DFT results

Crystal; Space group; Case; Functional; Remark; Result
trigonal V2Ru(10-10) surface; P-3m1; 10.7 Å film; r2SCAN; -; density of states within about 0.2 eV of the Fermi level 0.927 states/eV per atom
cubic FeCo2Ga(110) surface; Fm-3m; 4.0 Å film; r2SCAN; -; "density of states within about 0.2 eV of the Fermi level 0.666 states/eV per atom; spin polarisation near the Fermi level -54.18 %; largest spin moment on one atom 3.057 μB"
cubic MgLaCuZn(110) surface; F-43m; 9.7 Å film; HISS; -; density of states within about 0.2 eV of the Fermi level 0.436 states/eV per atom
tetragonal MgAu5Cu4(101) surface; P4/mmm; 12.4 Å film; PBEsol; -; density of states within about 0.2 eV of the Fermi level 0.331 states/eV per atom
LaNiCuSi2; -; (100) film, about 8 Å thick (on the ordered crystal's own axes), with Au for the outermost Cu; r2SCAN; -; density of states within about 0.2 eV of the Fermi level 0.578 states/eV per atom
orthorhombic Ba3Al2GeSi(010) surface; Imm2; 12.5 Å film; PBEsol; -; density of states within about 0.2 eV of the Fermi level 0.688 states/eV per atom
tetragonal Ca3Mg4La(110) surface; P4/mmm; 5.5 Å film; r2SCAN; doubtful; density of states within about 0.2 eV of the Fermi level 0.830 states/eV per atom
tetragonal Ta2WC3(001) surface; I4/mmm; 6.6 Å film; r2SCAN; -; density of states within about 0.2 eV of the Fermi level 0.406 states/eV per atom
TiAl3; -; film, in (111) orientation,, about 9 Å thick, with Pt for the outermost Al; r2SCAN; -; density of states within about 0.2 eV of the Fermi level 0.632 states/eV per atom
hexagonal Nb4GaC2P(11-20) surface; P-6m2; 6.4 Å film; optB88-vdW; -; density of states within about 0.2 eV of the Fermi level 0.681 states/eV per atom
tetragonal Pt4Sn(100) surface; I4/m; 9.4 Å film; r2SCAN; -; density of states within about 0.2 eV of the Fermi level 0.750 states/eV per atom
Au8Ag3; C2/m; (100) surface, 4.4 Å film; HISS; -; density of states within about 0.2 eV of the Fermi level 0.221 states/eV per atom
orthorhombic TiMo6(001) surface; Fmmm; 15.4 Å film; PBEsol; -; density of states within about 0.2 eV of the Fermi level 0.807 states/eV per atom
L12 Pt3Sn(111) surface; -; 11.6 Å film; PBEsol; -; density of states within about 0.2 eV of the Fermi level 0.754 states/eV per atom
YbZnSn; P63mc; -; r2SCAN; doubtful; density of states within about 0.2 eV of the Fermi level 1.703 states/eV per atom
orthorhombic Sc5SbSe4(100) surface; Immm; 11.0 Å film; PBEsol; -; density of states within about 0.2 eV of the Fermi level 0.613 states/eV per atom
orthorhombic Ca2Au2Cu(100) surface; Immm; 8.4 Å film; PBEsol; doubtful; density of states within about 0.2 eV of the Fermi level 0.502 states/eV per atom
Co4Cu; -; film, in (110) orientation,, about 12 Å thick ({210} on the underlying cubic axes); PBEsol; -; "density of states within about 0.2 eV of the Fermi level 1.007 states/eV per atom; spin polarisation near the Fermi level -66.86 %; largest spin moment on one atom 1.939 μB"
monoclinic La3Ru2Cu4; C2/m; -; PBEsol; -; density of states within about 0.2 eV of the Fermi level 0.621 states/eV per atom
tetragonal PrRh2Si2(100) surface; I4/mmm; 4.0 Å film; PBEsol; -; "density of states within about 0.2 eV of the Fermi level 2.051 states/eV per atom; spin polarisation near the Fermi level 76.87 %; largest spin moment on one atom 2.144 μB"
tetragonal AgCuZn2(100) surface; I-4m2; 5.6 Å film; r2SCAN; -; density of states within about 0.2 eV of the Fermi level 0.286 states/eV per atom
trigonal RuI3; P-31m; free-standing 2D crystal, 2 layers; LDA; -; "density of states within about 0.2 eV of the Fermi level 1.256 states/eV per atom; largest spin moment on one atom 0.001 μB"
cubic MgTiAuAg; F-43m; -; r2SCAN+rVV10; -; "density of states within about 0.2 eV of the Fermi level 0.562 states/eV per atom; mean Fermi velocity 3.873 10⁵ m/s"
Au5Ag2In3; C2/c; (001) surface, 10.3 Å film; r2SCAN+SOC; -; density of states within about 0.2 eV of the Fermi level 0.300 states/eV per atom